DFT results

Compound & Symmetry & Functional & Average volume per atom [Å^3/atom] \\
\hline
Li3PaPu2S6 & C2/m & DFT-r2SCAN & 21.5 \\
C16H16Cl2O2Sn & Cc & r²SCAN+rVV10 & 11.0 \\
YFe12B6 & R-3m & DFT-r2SCAN & 10.4 \\
NiRh4AuGa2 & P4/mmm & DFT-r2SCAN & 13.9 \\